Calculated properties

| compound | space group | functional | formation energy from the elements [eV/atom] |
|---|---|---|---|
| orthorhombic In2PdLaSi | No. 44 | hybrid DFT (HSE06) | -0.7 |